Simulation summary

compound, symmetry, method, V/N [Å³/atom]
Bi3Os2ReO11, Pnnn, r2SCAN meta-GGA, 12
Cu3VTe4, P-43m, HSE06 hybrid DFT, 27
NaBa3RuS6, R-3c, r2SCAN meta-GGA, 26
CaCu3O4, Pm-3n, r2SCAN+U, 11
MgHfH4, R-3m, DFT (PBEsol), 9
ReOsB4, P-6m2, r2SCAN meta-GGA, 9
TiNbVO6, Pc, r2SCAN meta-GGA, 11
SrNiH3, P6_3/mmc, r2SCAN meta-GGA, 11
Pb2Bi2Te2Se3, P-3m1, HSE06+D3, 29
Fe3CoSi4, P3_1, r2SCAN meta-GGA, 11
BeSi6C6, P-3m1, HSE06 hybrid DFT, 11
HfP2O7, P2_12_12_1, r2SCAN meta-GGA, 15